First-principles data

## ordered Ga0.5Al0.5As in P3m1
PET-OMAD-S (machine-learned potential) results
volume per atom: 23 A^3/atom

## Lu2Ge2O5 in P-3m1
rVV10 results
volume per atom: 15 A^3/atom